Compound; Space group; System; Theory; Volume [Å3/atom]
Co2Pd7; P-31m; -; LDA; 13.5
Ga8B4AsPSb10; Cm, monoclinic; -; PET-OMAD-S (machine-learned potential); 23.4
Rb2NaLaF6; I4/m; -; r²SCAN; 18.6
orthorhombic Ti3Sn; -; -1.5% equibiaxial strain in (001); OFR2; 17.2